With DFT-HSE06, we obtain for interstitial O next to interstitial O in 4H-SiC (P63mc) (4H polytype, charge -1, spin 1/2, about C1 symmetry, nucleus: Si with 2 O at 1.63 to 1.75 Å and 3 C at 1.87 to 1.95 Å, 1.95 Å from the atom with the most spin) (remark: this charge is never the stable one) an atomic spin population (Voronoi partitioning) of 0.015 electrons, a s contribution to the site's PAW-sphere spin magnetisation of -0.002 electrons, a p-orbital spin population in the atom's PAW sphere of 0.007 electrons and a Nd↑ − Nd↓ in the atom's PAW sphere of 0.008 electrons.
With DD-PBE0 on HSE06 geometries, we obtain for the Hᵢ–V(Sn) complex in tetragonal rutile tin dioxide (charge -2, spin 1/2, about C1 symmetry, nucleus: Sn with 6 O at 1.95 to 2.09 Å, 4.74 Å from the atom with the most spin) an atomic spin population (Voronoi partitioning) of 0.000 electrons.
Calculations on Mg on Si's site next to a vacancy of N in β-Si3N4 (P63/m) (charge -2, spin 1/2, on the N site with 3 Si at a mean 1.73 Å, about Cs symmetry, nucleus: N with 2 Si at 1.66 Å and 1 Mg at 2.00 Å, 3.05 Å from the atom with the most spin) with r2SCAN on HSE06 geometries yield an atomic spin population (Voronoi partitioning) of 0.018 electrons.
Calculations on the Cl(C) defect in diamond (carbon) (charge +1, spin 1, about C2v symmetry, nucleus: C with 4 C at 1.53 to 1.56 Å, 2.55 Å from the atom with the most spin, mean of 2 alike) with r2SCAN on HSE06 geometries yield an atomic spin population (Voronoi partitioning) of 0.017 electrons.
With DFT-HSE06, we obtain for Au on Si's site next to N on Si's site in diamond cubic Si (Fd-3m) (charge +1, spin 1/2, about C1 symmetry, nucleus: Si with 3 Si at 2.33 to 2.36 Å and 1 Au at 2.42 Å, with the most spin) an atomic spin population (Voronoi partitioning) of 0.205 electrons, a s contribution to the site's PAW-sphere spin magnetisation of 0.009 electrons, a p-orbital spin population in the atom's PAW sphere of 0.081 electrons and a Nd↑ − Nd↓ in the atom's PAW sphere of 0.001 electrons.
Calculations on a vacancy of O next to a vacancy of O in hexagonal La2O3 (P-3m1) (charge -2, spin 1, on the O site with 6 La at a mean 2.73 Å and the O site with 4 La at a mean 2.39 Å, about Cs symmetry, nucleus: La with 7 O at 2.32 to 2.74 Å, 6.64 Å from the atom with the most spin, mean of 2 alike) with DD-PBE0 on HSE06 geometries yield an atomic spin population (Voronoi partitioning) of 0.005 electrons.
With DD-PBE0 on HSE06 geometries, we obtain for the Nᵢ–Hᵢ complex in m-hafnium oxide (charge +1, spin 1/2, about C1 symmetry, nucleus: Hf with 7 O at 2.07 to 2.29 Å and 1 N at 2.69 Å, 2.69 Å from the atom with the most spin) (remark: this charge is never the stable one) an atomic spin population (Voronoi partitioning) of -0.002 electrons.
With r2SCAN on HSE06 geometries, we obtain for the P(O) defect in IGZO (P2/m) (Ga and Zn ordered in rows, charge +2, spin 1/2, on the O site with 2 Ga and 2 Zn at a mean 2.03 Å, about C1 symmetry, nucleus: O with 1 P at 1.61 Å and 1 In at 2.20 Å, 1.61 Å from the atom with the most spin) (remark: this charge is never the stable one) an atomic spin population (Voronoi partitioning) of 0.105 electrons.
Calculations on the V(Si)–Zr(Si) complex in α-quartz silica (P3₂21) (charge -1, spin 1/2, about C1 symmetry, nucleus: Si with 4 O at 1.61 to 1.62 Å, 4.15 Å from the atom with the most spin) with r2SCAN on HSE06 geometries yield an atomic spin population (Voronoi partitioning) of 0.000 electrons.
With DFT-HSE06, we obtain for interstitial H next to interstitial H in monoclinic ZrO2 (P21/c) (charge -1, spin 1/2, about C1 symmetry, nucleus: Zr with 7 O at 2.11 to 2.29 Å and 1 H at 2.40 Å, with the most spin) (remark: this charge is never the stable one) an atomic spin population (Voronoi partitioning) of 0.398 electrons, a s contribution to the site's PAW-sphere spin magnetisation of 0.032 electrons, a p-orbital spin population in the atom's PAW sphere of -0.001 electrons, a Nd↑ − Nd↓ in the atom's PAW sphere of 0.297 electrons and a f-projected spin magnetization within the atom's PAW sphere of 0.001 electrons.
With r2SCAN on HSE06 geometries, we obtain for the Hᵢ–V(Al) complex in aluminum nitride (charge +1, spin 3/2, about Cs symmetry, nucleus: Al with 4 N at 1.87 to 1.88 Å, 1.88 Å from the atom with the most spin, mean of 2 alike, the higher in isotropic coupling's size of 2 such) (remark: a state with opposed spins is lower; the ground state is unsure) an atomic spin population (Voronoi partitioning) of -0.002 electrons.
Calculations on interstitial N in wurtzite ZnO (P63mc) (charge +2, spin 1/2, about Cs symmetry, nucleus: O with 4 Zn at 1.93 to 1.97 Å, 2.71 Å from the atom with the most spin, mean of 2 alike) with r2SCAN on HSE06 geometries (remark: this charge is never the stable one) yield an atomic spin population (Voronoi partitioning) of 0.007 electrons.